First-principles data

Formula; Symmetry; System; Functional; Result; lab value
GaCr3C2; P63/mmc; -; PBEsol; "shear elastic modulus 112 GPa; modulus of elasticity 284 GPa"; -
Bi2CaO6; P-31m; Ni_i; the study of a defect (r2SCAN, against HSE06's band edges); "defect formation energy E_f (EF at midgap, most favorable chemical potentials) -0.59 eV; energy to form the interstitial from its elemental reservoir at a mid-gap Fermi level -3.36 eV"; -
MgZn2S3; Cmc21; interstitial O; r2SCAN, against HSE06's band edges; "defect donor level below the conduction band edge 3.56 eV; energy of the defect's acceptor level (E_VBM = 0) 2.53 eV; deepest defect level measured from the nearest band edge 1.30 eV"; -
Zn3Rb2S4; Ibam; -; HSE06; mean atomic volume 24.6 A^3/atom; -
VNbO4; P21/c; -; r2SCAN+U; "density 5.31 g/cc; energy above the convex hull of competing phases 19 meV atom⁻¹"; -
Mn3Lu2Sb3O14; C2/m; neutral v_O; r2SCAN+U; net magnetic moment of the vacancy supercell relative to the pristine supercell 0.00 μ_B; -
Zr4CaO9; C2/m; -; r2SCAN; mean atomic volume 12.4 A^3/atom; -
WC-type ruthenium monoboride; -; P at infinite dilution; r2SCAN; "E_sol(P) -0.54 eV; ΔH_sol(P) at saturation 0.72 eV; misfit volume of P 6.7 Å3"; -
Sr5Sb3; P63/mcm; -; r2SCAN+rVV10; "crystal elongation from the Wulff construction 1; ECS flatness 1.24; surface area fraction of the dominant form on the equilibrium crystal shape 28 %; mean surface energy of the equilibrium morphology 0.699 J/m^2; formation energy E_f of 5 nm NPs -1.027 eV/atom; sphericity of the equilibrium crystal shape 0.96"; -
α-strontium metatantalate; -; -; r2SCAN; total magnetic moment per atom 0.00 μB per atom; -
IrMo3Ta4; Im-3m; -; PBEsol; "density 15.47 g/cc; energy above the convex hull of competing phases -1 meV atom⁻¹; D(EF) 0.77 per eV per atom"; -
A15 Nb3Al; Pm-3n; no spin; r2SCAN; "density 7.29 g/cc; cohesive energy (E_coh) 5.95 eV/atom; D(EF) 1.518 per eV per atom"; Nb3Al (Pm-3n): density 7.29 g/cm³
Pd7Fe5; C2/m; -; r2SCAN; "maximum magnetic moment on an individual atom 3.43 μ_B; magnetization 1.24 T; abs((N_↑ − N_↓)/(N_↑ + N_↓)) at EF 61 %; FM stabilisation energy against the most favourable competing order 31 meV per magnetic atom"; -
LaSr2SbO6; P21/c; -; HSE06; ΔHf -2.67 eV/atom; -
Li2ZrTeO6; R3; -; an optimally tuned hybrid (PBE-based); "tuned short-range exact-exchange mixing parameter 26.4 %; position variance ⟨r²⟩ − ⟨r⟩² of the tuning Wannier function 1.40 Å²"; -
(110) full-Heusler AlMnCo2 surface; -; -; RPBE; DFT-RPBE adsorption energy E_ads of H -0.76 eV; -